DFT results

[DFT (PBEsol)] Al_N substitutional defect in the TiN(001)/m-HfO2(010)/TiN(001) heterostructure with 7.5 O/nm² in excess, in the interfacial atomic layer of the electrode at interface 1, 5 Ti nearest neighbours, areal density 9.4×10¹³ cm⁻² (remark: one site in one model; the defect moves or rebonds away from this site; includes another atom's leaving its site; includes a wider rearrangement of the stack; only its sign was checked against measurements): electron Schottky barrier shift (positive if the effective work function rises) = -0.24 eV